compound, system, functional, remark, +1/0 CTL relative to the Si0.75Ge0.25 VBM [eV], -2/-3 CTL relative to the Si0.75Ge0.25 VBM [eV]
silicon vacancy near the interface between SiO2 and Si0.75Ge0.25(110) strained to the Si lattice, "6.7 Å from interface 1 on the Si0.75Ge0.25 side, at a site with 2 Ge and 2 Si nearest neighbours", HISS, one site in one model; one charge is only metastable; the same calculation in HSE06 missed its lab check, -0.01, 1.58